* ScAlN<sub>2</sub> in R-3m, #166, +1% biaxial strain in the (10-10) plane: MACE-MPA-0 (machine-learned potential) strain energy 2.963 meV/atom, average in-plane normal stress (+ tensile, − compressive) 4.661 GPa
* GeC<sub>5</sub>Si<sub>2</sub> in Cm, #8, -2% uniaxial strain along [100]: GFN1-xTB (tight binding) strain energy 6.093 meV/atom, uniaxial normal stress (compression negative) -9.877 GPa